Simulation summary

| formula | space group | functional | remark | mean electron effective mass [m_e] |
|---|---|---|---|---|
| Zn2Pb2S3Se | R3m, no. 160 | hybrid DFT (HSE06) | - | 0.83 |
| AgLi4Br5 | R3m, no. 160 | vdW-DF-cx | - | 0.47 |
| IrLiAs2O6 | R3, no. 146 | DFT (r2SCAN) | - | 1.03 |
| Al4GaNPAs3 | Cm | DFT (PBEsol) | - | 0.12 |
| SnCu2BeSe2S2 | C2, no. 5 | r2SCAN+SOC | - | 0.15 |
| Au2AgCsSe2 | C2/m, no. 12 | DFT (PBEsol) | doubtful | 0.40 |
| TiZn2Se2S2 | Fmm2, no. 42 | HISS | - | 0.60 |
| MgPb2S3 | P-3m1, no. 164 | TASK | - | 0.33 |
| Mg4S3Te | R3m, no. 160 | DFT (r2SCAN) | - | 0.27 |
| Hf2Se4IBr3 | P1, no. 1 | HSE06+D3(BJ) | - | 0.54 |
| SnBe2SiP4 | I-4, no. 82 | DFT (r2SCAN) | - | 0.33 |
| Pb3Sn2CdTe6 | C2/m | DFT (r2SCAN) | doubtful: the gap is so narrow that the bands may be inverted | 0.17 |
| BaKSb | P6_3/mmc, no. 194 | DFT (r2SCAN) | - | 0.32 |
| AlTlHgSeTe3 | P1, no. 1 | DFT (PBEsol) | doubtful: the gap is so narrow that the bands may be inverted | 0.16 |
| MgZnCdSSe2 | Cc | r2SCAN+SOC | - | 0.18 |
| KRbCs2H4 | Cmmm, no. 65 | AM05 | doubtful | 0.51 |